Simulation summary

second intermediate in the aqueous cleavage of the Si-Cl bond of SiCl2(OH)-Cl by acid hydrolysis with H3O⁺, 3 further explicit waters, etchant at 1 mol/L, associative path; at this point: adduct by ωB97M-V/SMD//B3LYP-D4 → Si-Cl Wiberg bond order (bond to the leaving group) 0.66, intrinsic atomic orbital charge on the central Si 1.49 e, intrinsic atomic orbital charge on the leaving Cl -0.48 e
hydroxylated monoclinic HfO2(-111) with 2.3 terminal and 2.3 bridging OH/nm², reaction O-H* + Sn(NMe2)4 → O-Sn(NMe2)3* + HNMe2 (first ligand exchange), 1.31 nm² cell by ωB97M-V//r2SCAN+rVV10 (remark: not checked against measurements) → adsorption energy before reaction (negative if bound) -2.40 eV, reaction energy (from the separated reactants to the separated products) -2.52 eV, reaction energy (from the separated reactants to the separated products, at the best site found) -3.09 eV, reaction energy (from the separated reactants to the adsorbed products, before desorption) -3.17 eV, desorption energy of the gaseous product 0.65 eV
TiBr2 adspecies on the Al termination of Al3Ti(110) by rev-vdW-DF2 (remark: this method missed its lab check) → formation energy (against Ti(s), HBr(g) and H2(g)) -3.73 eV
amorphous 1:3:2 indium-gallium-zinc oxide, O atom (bonded to 2 Ga and 1 Zn; 3.42 Å from the defect) at an O vacancy (charge +2; the missing O was bonded to 1 In, 1 Ga and 1 Zn; nearest metals In at 2.2 Å, Ga at 2.5 Å, Zn at 2.7 Å, Zn at 3.0 Å and Ga at 3.8 Å) by r²SCAN (remark: not checked against measurements; a learned potential made the glass; includes a lasting rearrangement of the glass; without the cell's charged background, about 0.2 eV higher per unit of positive charge; with the core hole its sign may differ) → initial-state O 1s binding-energy shift (relative to its element's mean in the defect-free film) -0.64 eV, initial-state O 1s binding-energy shift (relative to the same atom without the defect) -0.10 eV
F-transfer step from adsorbed PF2O to the Rh(111) surface, PF2O* → PFO* + F* by r2SCAN+rVV10//rev-vdW-DF2 (remark: not checked against measurements; the slab's lower magnetic state isn't used) → reaction energy (each species adsorbed separately) 0.48 eV
dissociation of adsorbed SiBrI into SiI* and Br* on Si-terminated C54 TiSi2(111) by harmonic transition-state theory on RPBE//rev-vdW-DF2 (remark: the saddle has no imaginary mode on a rigid slab) → log10 of the forward rate constant in s⁻¹ (200 °C) 5.7, log10 of the forward rate constant in s⁻¹ (300 °C) 6.8, log10 of the forward rate constant in s⁻¹ (400 °C) 7.7, log10 of the backward rate constant in s⁻¹ (300 °C, per site at unit coverages) 7.3
carbon interstitial at the Σ75 asymmetric grain boundary (3 -4 0)/(2 -11 10) in face-centered cubic iridium, misorientation angle 52.2°, site ranked 51 of 160 from the most stable by a learned potential, 0.9 solute atoms per nm² by RPBE (remark: not checked against measurements) → segregation energy from its most stable site in bulk Ir (negative if bound) -0.92 eV
layered hexagonal (held flat) Al0.67Sc0.33N with Mg on 6.25% of the cation sites and compensating vacancies on 2.08% of the N sites, stress-free, one quasi-random Al29Sc16Mg3N47 cell by r²SCAN (remark: not checked against measurements) → lattice constant a 3.461 Å, lattice constant c 4.288 Å
In-Ga-O in the amorphous phase (In:Ga at. ratio 1:1), In atom (bonded to 4 O; to 5 O without the defect; 3.89 Å from the defect) at an O vacancy holding one H (charge -1; as H on metal; the missing O was bonded to 1 In and 2 Ga; nearest metals In at 1.5 Å, Ga at 1.7 Å, Ga at 2.7 Å, Ga at 3.5 Å and In at 3.7 Å) by r²SCAN (remark: such values missed their lab check, which had only other elements; a learned potential made the glass; metals trap two of the electrons, and in HSE06 such forms are almost never as stable as charge +1) → quadrupole coupling C_Q of ¹¹⁵In 267 MHz, field-gradient asymmetry η 0.41
two-step (AB) thermal ALD of Mo on single-crystal Mo(110), A = Mo(C6H6)(CO)3, B = O3, doses: 10 Pa for 2 s then 100 Pa for 10 s, with 5 s purges by a mean-field microkinetic model on RPBE//rev-vdW-DF2 (worse than guessing on published processes) (remark: this model missed its lab check; the model has no sink for the precursor's carbon, so any that stays limits growth; saturation is unsure, as dense layers rebuild the surface; near this end, growth that counts as self-limited may still rise with the dose) → lowest temperature of the ALD window (scanned from 50 to 400 °C) 175 °C
C vacancy near the interface of SiO2 on 4H-SiC(11-20), 3.8 Å into the 4H-SiC from interface 2, at a site bonded to 4 Si by HSE (remark: one site in one model; this method missed its lab check) → isotropic Si-29 hyperfine coupling of the atom with the most spin (charge state -1) -368.7 MHz
OH-terminated amorphous SiO2 (4.1 OH nm⁻²), reaction [C11H19O2]* + HfCl4 → Cl* + [C11H19O2]HfCl3 at a full inhibitor layer of 2,2,6,6-tetramethyl-3,5-heptanedione (enol) (bound by Hthd + OH* → C11H19O2* + H2O; 1.4 per nm²), 1.45 nm² cell by HSE06-D3(BJ)//r2SCAN+rVV10 (remark: not checked against measurements; one patch of a glass that a learned potential made; the reference layer relaxed to a lower form; the slab has a lower form) → reaction energy (from the separated reactants to the adsorbed products) -0.34 eV, reaction energy (from the separated reactants to the separated products) -0.06 eV